First-principles data

ordered Mg0.5Zn0.5O (C222) by HISS → calculated energy band gap 4.68 eV [observed: Mg0.5Zn0.5O (alloy): band gap 4.5 eV (film, metastable solid solution)]
barium metatantalate (P-31m) by r²SCAN → formation energy per atom -3.29 eV per atom